Simulation summary

Crystal, Symmetry, System, Theory, Remark, Result
Sc5ZrN6, C2/m, -, GGA-PBEsol, -, density of electronic states g(E) within roughly 0.4 eV on either side of the Fermi level 0.126 states/eV per atom
monoclinic Hf2TiTaS2Te5Se, "Pm, #6", -, mBEEF, -, density of electronic states g(E) within roughly 0.4 eV on either side of the Fermi level 0.415 states/eV per atom
triclinic zirconium tantalum tungsten carbide (Zr3Ta2WC6), "P1, #1", "neutral Zr-site vacancy (VZr) (site 2 of 3), periodic cell with 36 atoms", GGA-PBEsol, -, density of electronic states g(E) within roughly 0.4 eV on either side of the Fermi level 0.269 states/eV per atom
ScTiSi, P4/nmm, "V substituting for Ti, 1 in 8", SCAN, -, density of electronic states g(E) within roughly 0.4 eV on either side of the Fermi level 0.805 states/eV per atom
orthorhombic strontium gold tin germanide (Sr2Au3Sn4Ge), "C222, #21", "Pt substitutional on Au (PtAu) (5-fold site), site fraction 1/9", r²SCAN+SOC, -, density of electronic states g(E) within roughly 0.4 eV on either side of the Fermi level 0.326 states/eV per atom
tetragonal intermetallic PtNi2Cu3Al6, "P4mm, #99", "Co substitutional on Ni (CoNi) (site 1 of 2), site fraction 1/8", HSE, -, density of electronic states g(E) within roughly 0.4 eV on either side of the Fermi level 0.205 states/eV per atom
orthorhombic Hf2ZrIrAu2Al3, "Amm2, #38", "Ti substitutional on Zr (TiZr), site fraction 1/4", r²SCAN, -, density of electronic states g(E) within roughly 0.4 eV on either side of the Fermi level 0.490 states/eV per atom
trigonal Y3Ag3Si2Ge, "P31m, #157", "As substitutional on Si (AsSi), site fraction 1/6", r²SCAN, -, density of electronic states g(E) within roughly 0.4 eV on either side of the Fermi level 0.192 states/eV per atom
tetragonal diplatinum silicide, -, -, rev-vdW-DF2, -, density of electronic states g(E) within roughly 0.4 eV on either side of the Fermi level 0.274 states/eV per atom
tetragonal intermetallic TiWRh3Co3, "P-4m2, #115", "neutral W-on-Co antisite defect (WCo) (next to 2 Co, 6 Rh, 2 Ti and 2 W), periodic cell with 32 atoms", GGA-PBEsol, -, density of electronic states g(E) within roughly 0.4 eV on either side of the Fermi level 0.828 states/eV per atom
Lu4Co2Sn5, C2/m, -, LDA, -, density of electronic states g(E) within roughly 0.4 eV on either side of the Fermi level 0.616 states/eV per atom
tetragonal intermetallic V4MoAl, "P4/mmm, #123", "neutral C at an interstitial site (C_i), periodic cell with 24 atoms", GGA-PBEsol, "doubtful: the average over energy may be far from the value at the Fermi level itself, and can even change the other way", density of electronic states g(E) within roughly 0.4 eV on either side of the Fermi level 0.895 states/eV per atom
Sc5PSe4, I4/m, "I substituting for Se, 1 in 12", r²SCAN+SOC, -, density of electronic states g(E) within roughly 0.4 eV on either side of the Fermi level 0.485 states/eV per atom
NiSi2, Fm-3m, -, GGA-PBEsol, -, density of electronic states g(E) within roughly 0.4 eV on either side of the Fermi level 0.325 states/eV per atom
trigonal Hf3VC2As2, "P3m1, #156", "neutral Hf-site vacancy (v_Hf) (site 1 of 3), periodic cell with 32 atoms", r²SCAN+SOC, -, density of electronic states g(E) within roughly 0.4 eV on either side of the Fermi level 0.461 states/eV per atom
tetragonal intermetallic Ta8Ag, "I4/mmm, #139", "Cd substitutional on Ag (CdAg), site fraction 1/5", HSE, -, density of electronic states g(E) within roughly 0.4 eV on either side of the Fermi level 0.693 states/eV per atom
cubic intermetallic UNi4Zn, "F-43m, #216", "Mg substitutional on Zn (MgZn), site fraction 1/4", HLE17, -, density of electronic states g(E) within roughly 0.4 eV on either side of the Fermi level 1.874 states/eV per atom
monoclinic hafnium zirconium nitride (Hf4Zr3N7), "C2/m, #12", "neutral O at an interstitial site (O_i), periodic cell with 42 atoms", N12, -, density of electronic states g(E) within roughly 0.4 eV on either side of the Fermi level 0.299 states/eV per atom
orthorhombic intermetallic Sr2Au3Ga, "Pmm2, #25", -, mBEEF, -, density of electronic states g(E) within roughly 0.4 eV on either side of the Fermi level 0.500 states/eV per atom
trigonal Zr3TiSb2As2, "P3m1, #156", "neutral Ti-on-Sb antisite defect (TiSb) (next to 3 Ti and 3 Zr), periodic cell with 32 atoms", GGA-PBEsol, -, density of electronic states g(E) within roughly 0.4 eV on either side of the Fermi level 0.605 states/eV per atom
orthorhombic intermetallic RuCuSn4, "Fmmm, #69", -, SOGGA, -, density of electronic states g(E) within roughly 0.4 eV on either side of the Fermi level 0.390 states/eV per atom
YRh3Cu2, P6/mmm, "neutral Cu-on-Rh antisite, 36-atom cell", r²SCAN, -, density of electronic states g(E) within roughly 0.4 eV on either side of the Fermi level 0.825 states/eV per atom
Mg5Al9, R-3m, -, r²SCAN+SOC, -, density of electronic states g(E) within roughly 0.4 eV on either side of the Fermi level 0.389 states/eV per atom
orthorhombic intermetallic Y2Pt, "Pnma, #62", -, AM05, -, density of electronic states g(E) within roughly 0.4 eV on either side of the Fermi level 0.948 states/eV per atom
Y2BiO2, I4/mmm, "S substituting for O, 1 in 10", HSE03, -, density of electronic states g(E) within roughly 0.4 eV on either side of the Fermi level 0.121 states/eV per atom
monoclinic NbMo3S3Se5, "Cm, #8", "Te substitutional on Se (TeSe) (site 3 of 5), site fraction 1/10", HSE06+D3(BJ), -, density of electronic states g(E) within roughly 0.4 eV on either side of the Fermi level 0.163 states/eV per atom
tetragonal Ni5SiSe2, "I4/mmm, #139", -, SG4, -, density of electronic states g(E) within roughly 0.4 eV on either side of the Fermi level 0.561 states/eV per atom
La2Au4Ga3Al, C222, -, r²SCAN-L, -, density of electronic states g(E) within roughly 0.4 eV on either side of the Fermi level 0.507 states/eV per atom
orthorhombic ruthenium silicide (Ru5Si3), "Pbam, #55", "Sb substitutional on Si (SbSi) (8-fold site), site fraction 1/12", LDA, -, density of electronic states g(E) within roughly 0.4 eV on either side of the Fermi level 0.786 states/eV per atom
cubic triiron silicide, "Fm-3m, #225", "Re substitutional on Fe (ReFe) (next to 8 Fe), site fraction 1/24", GGA-PBEsol, -, density of electronic states g(E) within roughly 0.4 eV on either side of the Fermi level 0.843 states/eV per atom; spin polarisation of the electronic states near the Fermi level 31.51 %; M_tot per cell 31.39 Bohr magnetons; largest atomic spin magnetic moment 2.557 Bohr magnetons
A15 Ta3Au, -, "Be substitutional on Au (BeAu), site fraction 1/8", r²SCAN+SOC, -, density of electronic states g(E) within roughly 0.4 eV on either side of the Fermi level 0.931 states/eV per atom
Hf4N5, I4/m, "neutral N vacancy (5-fold site), 36-atom cell", HSE, -, density of electronic states g(E) within roughly 0.4 eV on either side of the Fermi level 0.171 states/eV per atom